Simulation summary

Formula  Case  Method  Remark  Result
nitrogen incorporated in place of oxygen in an amorphous oxide of In, Ga and Zn in the atomic ratio 2:1:2  on O site, pre-defect bond distances to Ga/In/In = 1.90/2.04/2.11 Å  DD-PBE0  a learned potential made the glass; not checked against measurements, and a related check on crystals missed; one site in one model  energy of reaction of ½N2 with the oxygen vacancy of charge 0 to give a filled site of charge -1 (Fermi level at the bottom of the conduction band, negative if energetically favourable) 0.38 eV; energy of reaction of ½N2 with the oxygen vacancy of charge +2 to give a filled site of charge -1 (Fermi level at the bottom of the conduction band, negative if energetically favourable) -0.05 eV
heavily sulfur-doped ZnO (P63mc, 6.25% of the oxygen replaced, 2.6×10²¹ dopant atoms/cm³)  periodically repeated neutral dopants, lattice constants fixed at the undoped r2SCAN values, no SOC  r2SCAN  not checked against measurements  change in VBM energy due to doping, with the host atom cores as reference 0.333 eV; VBM spectral weight 53 %; projection of the VBM state onto S 22 %; ΔE_C on doping (host-core aligned) 0.194 eV; retained spectral weight at the conduction band minimum (CBM) 94 %; S character of the CBM 2.5 %
one excess Cu atom in amorphous carbon hydrogenated to 36 at.% H  defect charge 0, energetically preferred site of each cell, arithmetic mean over cells  HSE06 on r2SCAN geometries  not checked against measurements; the glass is a bond-switching model; the glass settled further in some cells  E_sol (ref. free Cu atom) -1.34 eV
amorphous HfO2 with 6.7 OH per 100 Å² of surface  HfCl4 adsorbed on a full inhibitor layer of butylphosphonic acid (bound by BuPO3H2 + OH* → PC4H10O3* + H2O; 3.3 per nm²), less one molecule per cell,, lateral cell area 1.19 nm², under 10 Pa of gas  transition-state theory on HSE06-D3(BJ)//r2SCAN+rVV10  not checked against measurements; one patch of a glass that a learned potential made; with estimated vibrations  log10 θ_eq of the intact molecule at 250 °C, neglecting reactions 0.0